DFT results

We ran PBEsol ΔSCF on r2SCAN geometries on a pair made of the O vacancy and a substitutional La impurity at the Al site in corundum (aluminum oxide) (charge +2, atom: O with 5 Al at 1.90 to 2.21 Å, 2.0 Å from the defect) (remark: such values missed their lab check) and found that its core-level O 1s binding-energy shift (relative to the perfect crystal) is 1.19 eV.
When an O atom (bonded to 1 Ga and 2 Zn; 3.88 Å from the defect) at an O vacancy holding one H (charge -1; as H on metal; the missing O was bonded to 2 Ga and 1 Zn; nearest metals Ga at 1.8 Å, Ga at 1.9 Å, Ga at 3.1 Å, Ga at 3.1 Å and Zn at 3.3 Å) in non-crystalline Ga-Zn oxide of metal composition Ga:Zn = 2:1 is calculated with DFT-r2SCAN (remark: not checked against measurements; a learned potential made the glass; metals trap two of the electrons; without the cell's charged background, about 0.2 eV higher per unit of positive charge; with the core hole its sign may differ), the initial-state O 1s binding-energy shift (relative to its element's mean in the defect-free film) is -0.35 eV and the initial-state O 1s binding-energy shift (relative to the same atom without the defect) is -0.11 eV.